At the r2SCAN level, FrTaN2 (I-42d, tetragonal) shows an average atomic basin volume of francium from Bader analysis of 36.9 Å^3, an average atomic basin volume of tantalum from Bader analysis of 12.2 Å^3 and an average atomic basin volume of nitrogen from Bader analysis of 19.6 Å^3.